First-principles data

Calculations on [AlMe2(OiPr)]2 adsorbed on α-cristobalite SiO2(101) with 4.9 single silanols per nm² (coverage 0.61 per nm², intact) with rev-vdW-DF2//r2SCAN+rVV10 (remark: the same calculation in r2SCAN+rVV10 missed its lab check) yield an E_ad (negative values indicate attraction to the surface) of -0.80 eV.